DFT results

Calculations on a substitutional aluminum impurity at the germanium site (Al_{Ge}) (5-fold site) in yttrium cobalt nickel germanide (Y2CoNi4Ge3) [#115] (substitution level 1/9) with DFT-LDA yield a density of states within about 0.4 eV of the Fermi level of 0.853 states/eV per atom, a spin polarisation near the Fermi level of -18.67 %, a net spin moment of the cell of 5.511 μB and a largest spin moment on one atom of 1.378 μB.
With DFT (PBEsol), we obtain for the neutral indium vacancy (V_{In}) (site 2 of 2) in Ag-In-Sn compound Ag15In4Sn [#123] (40-atom supercell) a density of states within about 0.4 eV of the Fermi level of 0.303 states/eV per atom.
Calculations on a substitutional tin impurity at the niobium site (Sn_{Nb}) (next to 1 C and 5 N) in Ti5Nb3C2N6 [#6] (substitution level 1/6) with HSE06 hybrid DFT yield a density of states within about 0.4 eV of the Fermi level of 0.318 states/eV per atom.
Calculations on Ta4GaGeC2 [#38] with DFT (PBEsol) yield a density of states within about 0.4 eV of the Fermi level of 0.386 states/eV per atom.
With HSE03, we obtain for a neutral silver-on-copper antisite (Ag_{Cu}) (next to 6 Ag and 5 Cu) in Ag-Cu compound Ag3Cu4 [#1] (35-atom supercell) a density of states within about 0.4 eV of the Fermi level of 0.235 states/eV per atom.
With SOGGA11, we obtain for a substitutional arsenic impurity at the tellurium site (As_{Te}) (site 5 of 5) in Zr4SnSe5Te5 [#156] (substitution level 1/15) a density of states within about 0.4 eV of the Fermi level of 0.256 states/eV per atom.
Calculations on Al substituting for In in BaAg3In4 [P4/mmm] (25% Al) with HSE12s yield a density of states within about 0.4 eV of the Fermi level of 0.400 states/eV per atom.
With HISS, we obtain for a neutral vanadium-on-tungsten antisite in V-W compound V3W [#123] (32-atom supercell) a density of states within about 0.4 eV of the Fermi level of 1.022 states/eV per atom.
Calculations on the Ta-V-Co compound TaVCo [#125] with DFT-LDA yield a density of states within about 0.4 eV of the Fermi level of 1.124 states/eV per atom.
Calculations on a substitutional gold impurity at the zinc site (Au_{Zn}) (site 1 of 2) in Sr-Ag-Zn compound SrAg6Zn6 [#12] (substitution level 1/12) with r2SCAN+SOC yield a density of states within about 0.4 eV of the Fermi level of 0.322 states/eV per atom.
Calculations on Au substituting for Ir (next to 3 In and 6 Y) in Y3Ir2In4 [P-6] (8.33% Au) with MS-B86bl yield a density of states within about 0.4 eV of the Fermi level of 0.551 states/eV per atom.
With r2SCAN meta-GGA, we obtain for scandium telluride (Sc3Te4) [#2] a density of states within about 0.4 eV of the Fermi level of 0.461 states/eV per atom.
Calculations on the neutral gold vacancy (V_{Au}) (next to 1 Au, 5 Hf and 4 Rh) in Hf-Rh-Au compound Hf2RhAu3 [#99] (24-atom supercell) with HSE06 hybrid DFT yield a density of states within about 0.4 eV of the Fermi level of 0.339 states/eV per atom.
Calculations on Mg2RuGa3 [R-3m] with HISS yield a density of states within about 0.4 eV of the Fermi level of 0.305 states/eV per atom.
Calculations on TiNbSi4 [C2/m] with rVV10 yield a density of states within about 0.4 eV of the Fermi level of 0.422 states/eV per atom.
With DFT-LDA, we obtain for a substitutional sulfur impurity at the nitrogen site (S_{N}) in Y6In2NO [#225] (with 25% sulfur) a density of states within about 0.4 eV of the Fermi level of 0.506 states/eV per atom.